Simulation summary

Calculations on CdInPSe (R3m) (-3% uniaxial strain along [0001]) with r²SCAN yield a mean lateral strain ε_lat of 0.841 %.
Calculations on Ra2LaSbO6 (R-3) (+0.75% uniaxial strain along [11-20]) with PBEsol yield a mean lateral strain ε_lat of -0.241 %.
With r²SCAN, we obtain for Mg5BaP4 (P-3m1) (+1.5% uniaxial deformation along [1-100]) a mean lateral strain ε_lat of -0.446 %.
With HSE06, we obtain for SrAg2S2 (I41/amd) (-2% uniaxial strain along [110]) a mean lateral strain ε_lat of 0.580 %.